DFT results

According to HISS, an O vacancy near the a-Al₂O₃/ZnO(112̄0) interface (0.5 Å into the ZnO from interface 1, total charge +2, reaction: H in the O vacancy + H on a nearby anion → the vacancy + H2) (remark: one path at one site in one model; not checked against measurements) has a reverse barrier of 0.14 eV.